Calculations on the reaction SiIOCH(CH2N(CH3)2)(CH3)* → dmap* + SiI* on Si-terminated NiSi2(111) (dmap: 1-dimethylamino-2-propoxide) with rev-vdW-DF2 (remark: not checked against measurements) yield a reaction energy for separately adsorbed reactants and products of -0.35 eV. Calculations on the reaction CH$_3$C(CH$_2$)NH$_2$(a) → CH$_2$C(CH$_2$)NH$_2$(a) + H(a) on δ-Ni$_2$Si(100), Ni termination, b < a < c axis convention with rev-vdW-DF2 (remark: not checked against measurements) yield a reaction energy for separately adsorbed reactants and products of 0.25 eV. Calculations on the reaction CH* → C* + H* on Al-terminated Al3Ti(110) with rev-vdW-DF2 (remark: not checked against measurements) yield a reaction energy for separately adsorbed reactants and products of 0.78 eV. With HSE06-D3(BJ)//r²SCAN+rVV10, we obtain for the reaction N-[C3H7Cl2Si]* + HfCl4 → N-HfCl3* + [C3H7Cl2Si]Cl at a full inhibitor layer of trichloro(propyl)silane (bound by Si(nPr)Cl3 + H* → SiC3H7Cl2* + HCl; 2.6 per nm²), less one molecule per cell, on amorphous Si$_3$N$_4$, surface groups: 4.3 NH$_2$/nm² + 4.3 NH/nm² (1.16 nm² cell) (remark: not checked against measurements; its edge-sharing tetrahedra may be unusually reactive; one patch of a glass that a learned potential made; the slab has a lower form) a reaction energy from the separated reactants to the adsorbed products of -0.50 eV and an overall reaction energy, separated reactants to separated products of 0.37 eV.